DFT results

At the r²SCAN level, Ca2FeH6 (Fm-3m) shows a D_calc of 2.77 g cm⁻³, an energy relative to the most stable decomposition products of -157 meV per atom and a cohesive energy of 3.14 eV atom⁻¹. According to r²SCAN, Li2Mn3O7 (P-1) has a D_calc of 4.12 g cm⁻³, an energy relative to the most stable decomposition products of 17 meV per atom and a cohesive energy of 4.86 eV atom⁻¹.